Simulation summary

We ran RPBE on MeOH adsorbed on bare θ-TaN(0001), ending in Ta (coverage 1.12 per nm², intact) (remark: the surface is metastable, as it has a lower form; at best metastable, as a reacted form is lower in r2SCAN+rVV10) and found that its shortest bond from adsorbate O to surface Ta is 2.29 Å.

When MeOH adsorbed on bare Ta(110) (coverage 0.81 per nm², intact) is calculated with RPBE (remark: at best metastable, as a reacted form is lower in r2SCAN+rVV10), the shortest bond from adsorbate O to surface Ta is 2.49 Å.